formula & theory & remark & log10 of the backward rate constant in s⁻¹ (300 °C, per site at unit coverages) \\
\hline
the reaction CH2C* → CH2* + C* on Si-terminated HfSi(210) (axes b < c < a) & harmonic transition-state theory on optB88-vdW//rev-vdW-DF2 & the same calculation in rev-vdW-DF2 missed its lab check on barriers; the surface itself rearranges & -0.5 \\